Crystal, Case, Method, Remark, Transition-state energy relative to the adsorbed reactant [eV]
the reaction Rh(CH2CHCH2)3* → Rh(CH2CHCH2)2(CH2CHCH)* + H* on Rh(100), -, r2SCAN+rVV10//rev-vdW-DF2, the same calculation in rev-vdW-DF2 missed its lab check; a bond is so stretched that an adsorbate may be little more than its pieces; it probably has a faster way to split, 0.24
Ru(CH2CHCHCH2)(CO)3* → Ru(CH2CHCHCH2)(CO)2* + CO* on NH-precovered Ru(0001) (7.5 NH/nm²), 1.59 nm² cell, rev-vdW-DF2, this method missed its lab check on clean surfaces' barriers; a ligand is bound by another atom than usual; the layer has a lower arrangement that the search missed, 0.17